First-principles data

We ran r²SCAN on the gadolinium copper sulfide Gd2Cu2S5 (P42/m, no. 84) and found that its lowest ω_opt(Γ) (< 0 if imaginary) is 41.00 1/cm. We ran PET-OMat-S (machine-learned potential) on Hf2CoMg intermetallic (F-43m, no. 216) and found that its lowest ω_opt(Γ) (< 0 if imaginary) is 43.01 1/cm.